Computed values

Compound & Space group & Case & Theory & Remark & Result \\
\hline
SrCa$_{2}$Ga$_{4}$ & Immm & +3.6% biaxial strain in the (001) plane & r2SCAN & doubtful: two programs disagree under PBEsol & maximum first-shell Ga–neighbour separation r$_{max}$ 2.549 Å \\
CaAuInGa & C2/m & at 4.5 GPa & r2SCAN & - & maximum first-shell Ga–neighbour separation r$_{max}$ 3.012 Å; (V − V$_{0}$)/V$_{0}$ -5.523 % \\
GaInNAs & Pmn2$_{1}$ & -1% biaxial strain in the (001) plane & r2SCAN & - & maximum first-shell Ga–neighbour separation r$_{max}$ 1.936 Å; strain component in the direction normal to (001) 1.105 % \\
Y$_{3}$GaO$_{6}$ & Cmc2$_{1}$ & at 8 GPa & HSE06 & - & maximum first-shell Ga–neighbour separation r$_{max}$ 1.856 Å; (V − V$_{0}$)/V$_{0}$ -4.734 % \\
Ca$_{3}$GaO & Pm$\bar{3}$m & +1.6% biaxial strain in the (001) plane & r2SCAN & - & maximum first-shell Ga–neighbour separation r$_{max}$ 3.430 Å \\
InGa$_{3}$AsBi$_{3}$ & Amm2 & - & r2SCAN & - & maximum first-shell Ga–neighbour separation r$_{max}$ 2.785 Å \\
ScGaN$_{2}$ & P2/m & -2.4% biaxial strain in the (100) plane & HSE06 & - & maximum first-shell Ga–neighbour separation r$_{max}$ 2.228 Å; strain component in the direction normal to (100) 1.683 % \\
InGaPAs & Pmm2 & -1.2% uniaxial strain along [001] & r2SCAN & - & maximum first-shell Ga–neighbour separation r$_{max}$ 2.461 Å; mean transverse normal strain 0.408 % \\
beta-gallium(III) selenide & - & +0.8% biaxial strain in the (001) plane & r2SCAN & - & maximum first-shell Ga–neighbour separation r$_{max}$ 2.477 Å; strain component in the direction normal to (001) -0.242 % \\
InGa$_{6}$As$_{5}$Sb$_{2}$ & Imm2 & at 1.5 GPa & r2SCAN & - & maximum first-shell Ga–neighbour separation r$_{max}$ 2.594 Å; (V − V$_{0}$)/V$_{0}$ -2.224 % \\
InGaSe$_{2}$Te & Cm & -2.25% biaxial strain in the (001) plane & r2SCAN+D3(BJ) & - & maximum first-shell Ga–neighbour separation r$_{max}$ 2.619 Å; strain component in the direction normal to (001) 1.365 % \\
Ga5AlP4Sb2 & Pmm2 & +0.75% biaxial strain in the (001) plane & HSE06 & - & maximum first-shell Ga–neighbour separation r$_{max}$ 2.615 Å; strain component in the direction normal to (001) -0.654 % \\